DFT results

Q: What does r2SCAN molecular dynamics give for the aluminum recoil atom in Al2O3 (alumina) (corundum structure, bonded to 6 O, 190-atom cell at 0 K, kicked along [0.57 0.43 -1 -0.31], 3° from pointing at a bonded neighbour, on a line that passes 0.1 Å from the O atom 1.9 Å ahead)?
A: The maximum kinetic energy of any atom other than the PKA at a recoil energy of 39.1 eV is 25.9 eV and the maximum kinetic energy of any atom other than the PKA at a recoil energy of 42.8 eV is 28.6 eV.